First-principles data

Within DFT (PBEsol), Ba incorporated on the La sublattice (BaLa) in LaPt5 (space group P6/mmm, No. 191) (25% Ba-doped) is found to have a mean density of states in a window of roughly ±0.4 eV centred on EF of 0.655 states/eV per atom.
Within r²SCAN+D3(BJ), a neutral Se-site vacancy (VSe) (next to 1 Hf and 2 Ti) in Hf2TiSe6 (space group C2/m, No. 12) (simulation box of 27 atoms) is found to have a mean density of states in a window of roughly ±0.4 eV centred on EF of 0.365 states/eV per atom.
Cr incorporated on the Ni sublattice (CrNi) (4-fold site) in LaNi2As2 (space group Cmme, No. 67) (sublattice concentration 1/12) was studied in DFT (PBEsol), where its mean density of states in a window of roughly ±0.4 eV centred on EF equals 0.509 states/eV per atom, its spin polarization ratio near the Fermi energy equals 1.79 %, its total magnetization of the cell equals 2.667 μ_B and its maximum local spin moment equals 2.385 μ_B.
Within optB88-vdW, neutral H at an interstitial site (H_{i}) in YTiGe (space group P4/nmm, No. 129) (simulation box of 24 atoms) is found to have a mean density of states in a window of roughly ±0.4 eV centred on EF of 0.985 states/eV per atom.
HfZrTiN3 (space group P3m1, No. 156) was studied in DFT (LDA), where its mean density of states in a window of roughly ±0.4 eV centred on EF equals 0.337 states/eV per atom.
Within DFT (PBE), Al incorporated on the As sublattice (Al_{As}) in V6SiAs (space group Pm-3, No. 200) (sublattice concentration 1/4) (remark: doubtful) is found to have a mean density of states in a window of roughly ±0.4 eV centred on EF of 1.050 states/eV per atom.
Within DFT (PBEsol), Ti2CN (space group C2/m, No. 12) is found to have a mean density of states in a window of roughly ±0.4 eV centred on EF of 0.307 states/eV per atom.
Within optB88-vdW, Pt4S3Se5 (space group P3m1) is found to have a mean density of states in a window of roughly ±0.4 eV centred on EF of 0.200 states/eV per atom.
MoIrCuAl6 (space group Cm) was studied in DFT (LDA), where its mean density of states in a window of roughly ±0.4 eV centred on EF equals 0.444 states/eV per atom.
Bi incorporated on the Sb sublattice (BiSb) in Ga3PAsSb (space group P3m1, No. 156) (sublattice concentration 1/4) was studied in DFT (PBE), where its mean density of states in a window of roughly ±0.4 eV centred on EF equals 0.053 states/eV per atom.
A sheet of HfSTe was studied in DFT (LDA) (remark: doubtful), where its mean density of states in a window of roughly ±0.4 eV centred on EF equals 0.208 states/eV per atom.
Pt incorporated on the Ni sublattice (PtNi) in CsCl-type NiMn (25% Pt-doped) was studied in DFT (PBEsol), where its mean density of states in a window of roughly ±0.4 eV centred on EF equals 0.779 states/eV per atom, its spin polarization ratio near the Fermi energy equals -36.66 %, its total magnetization of the cell equals 17.17 μ_B and its maximum local spin moment equals 3.514 μ_B.
Within DFT (PBE), ordered Sn0.1Ge0.6Si0.3 (space group R3m, No. 160) (remark: doubtful: it relaxed to a cell whose proportions differ from the given one's by over 8%) is found to have a mean density of states in a window of roughly ±0.4 eV centred on EF of 0.071 states/eV per atom.
Within DFT (LDA), S incorporated on the N sublattice (SN) in Ti4C3N (space group R-3m, No. 166) (sublattice concentration 1/4) is found to have a mean density of states in a window of roughly ±0.4 eV centred on EF of 0.234 states/eV per atom.
Mo incorporated on the Hf sublattice (MoHf) in HfZr2CN2 (space group I4mm, No. 107) (sublattice concentration 1/5) was studied in DFT (PBE), where its mean density of states in a window of roughly ±0.4 eV centred on EF equals 0.253 states/eV per atom.
Ta substituting for Nb in NbWTe4 (space group P-6m2) (11.1% Ta) was studied in DFT (LDA) (remark: doubtful: the cells may differ in a second way, such as a distortion that only some of them made, so their differences needn't come from the stated change), where its mean density of states in a window of roughly ±0.4 eV centred on EF equals 0.427 states/eV per atom.